DFT results

According to r²SCAN, Ca2Ir3PdGa4 (P-4m2) has an interband ε2 at 3 eV of 10 and an interband ε2 at 5 eV of 5.2.
At the r²SCAN level, Pd₇La₃Si₄ (C2/m) shows an interband ε2 at 3 eV of 12 and an interband ε2 at 5 eV of 7.2.
According to r²SCAN, AuNi₄Mn (F4̄3m) has an interband ε2 at 0.5 eV of 97, an interband ε2 at 0.75 eV of 34, an interband ε2 at 1 eV of 29, an interband ε2 at 1.25 eV of 31, an interband ε2 at 1.5 eV of 27 and an interband ε2 at 2 eV of 19.
According to r²SCAN, AlPd₂MgSr (I4̄m2) has an interband ε2 at 0.5 eV of 50, an interband ε2 at 0.75 eV of 46, an interband ε2 at 1 eV of 33, an interband ε2 at 1.25 eV of 31, an interband ε2 at 1.5 eV of 25 and an interband ε2 at 2 eV of 8.0.
According to r²SCAN, ZnSc₂Ge₂ (P4/mbm) has an interband ε2 at 3 eV of 18 and an interband ε2 at 5 eV of 9.9.
At the r2SCAN+rVV10 level, TiSe (P21/m) shows an interband ε2 at 3 eV of 7.4 and an interband ε2 at 5 eV of 9.7.
At the r²SCAN level, BaCuAsF (P4/nmm) shows an interband ε2 at 3 eV of 3.4 and an interband ε2 at 5 eV of 7.8.
According to r²SCAN, BiPd₄ (Imma) has an interband ε2 at 0.5 eV of 81, an interband ε2 at 0.75 eV of 62, an interband ε2 at 1 eV of 53, an interband ε2 at 1.25 eV of 40, an interband ε2 at 1.5 eV of 33 and an interband ε2 at 2 eV of 23.